{"formula": "Be2AlO2N", "sg": "No. 160", "case": "antisite oxygen on the nitrogen sublattice (O_N)", "xc": "r²SCAN, against HSE06's band edges", "E_C − E_D [eV]": 1.89, "acceptor ionization energy [eV]": 4.98, "trap depth of the deepest defect level, relative to the nearest band edge [eV]": 1.89}